Calculated properties

| formula | space group | system | theory | mean QTAIM charge q(As) of 4 atoms 2.5 Å from the centre of the defect [e] | mean QTAIM charge q(Ga) of 11 atoms 4.0 Å from the centre of the defect [e] |
|---|---|---|---|---|---|
| zinc-blende GaAs | F-43m | Ag on Ga's site, charge -2 | r2SCAN | -0.59 | 0.66 |